Formula & Symmetry & System & Theory & Result \\
\hline
orthorhombic TiTaW$_4$ & Cmmm & - & r2SCAN+SOC & DOS near E$_F$ (about ±0.2 eV) 0.635 states/eV per atom \\
Co2Pd2Ni5 & C2/m & (100) surface, 20.5 Å film & DFT (PBEsol) & DOS near E$_F$ (about ±0.2 eV) 1.287 states/eV per atom; spin polarisation of the electronic states near the Fermi level -75.98 %; maximum atom-resolved spin moment 2.092 Bohr magnetons \\